First-principles data

Compound  Symmetry  Functional  ion-clamped dielectric constant
barium titanium oxide (BaTi4O9)  Pmmn  HSEsol  4.77